Simulation summary

1. (110) Mo8 Ta1 W2 surface [No. 12], 4.1 Å thick layer: r2SCAN+SOC (remark: doubtful: it includes the strain energy of another functional's geometry) γ_surf 3.28 J m⁻²
2. (11-20) Au3 Pt1 surface [No. 166], 7.1 Å thick layer: r²SCAN γ_surf 1.34 J m⁻²
3. (10-10) N3 Y2 Zr1 surface [No. 164], 5.8 Å thick layer: HSE06 (remark: doubtful: it includes the strain energy of another functional's geometry) γ_surf 2.24 J m⁻²
4. (010) Cd1 Mg1 Se3 Zn1 surface [No. 44], 6.2 Å thick layer: PET-OMat-S (machine-learned potential) γ_surf 0.36 J m⁻²
5. (11-20) F6 Pd1 Sr1 surface [No. 166], 14.5 Å thick layer: WC (remark: doubtful: it includes the strain energy of another functional's geometry) γ_surf 0.14 J m⁻²
6. (110) Cu1 Pt4 surface [No. 87], 12.9 Å thick layer: CHGNet 0.3.0 (machine-learned potential) γ_surf 1.44 J m⁻²
7. (11-20) Al1 As2 B1 surface [No. 160], 9.2 Å thick layer: HISS (remark: doubtful: it includes the strain energy of another functional's geometry) γ_surf 0.67 J m⁻²
8. MgCd4Se2Te3 [R3m], (11-20) surface, 4.5 Å film: HSE03 (remark: doubtful: it includes the strain energy of another functional's geometry) γ_surf 0.22 J m⁻²
9. (101) Ga2 Mg1 Te4 surface [No. 121], 21.4 Å thick layer: GGA-PBEsol γ_surf 0.34 J m⁻²
10. (10-10) Au1 In2 Ni1 surface [No. 164], 14.4 Å thick layer: r²SCAN γ_surf 0.86 J m⁻²
11. (11-20) C2 In1 S1 Zr4 surface [No. 187], 8.4 Å thick layer: SevenNet-0 (machine-learned potential) γ_surf 1.65 J m⁻²
12. LuCuAs2 [P4/nmm], (100) surface, 3.8 Å film: HSE03 (remark: doubtful: it includes the strain energy of another functional's geometry) γ_surf 0.99 J m⁻²
13. (11-20) Co1 Cu2 Ni1 surface [No. 187], 7.4 Å thick layer: HISS (remark: doubtful: it includes the strain energy of another functional's geometry) γ_surf 0.80 J m⁻²
14. (110) In1 Ir4 Y5 surface [No. 123], 9.4 Å thick layer: r²SCAN γ_surf 1.28 J m⁻²
15. (10-10) δ-Pd2Al3 surface, 7.3 Å thick layer: HSE06 (remark: doubtful: it includes the strain energy of another functional's geometry) γ_surf 1.87 J m⁻²
16. (100) As1 Ga5 N2 P2 surface [No. 44], 7.3 Å thick layer: GGA-PBEsol γ_surf 0.84 J m⁻²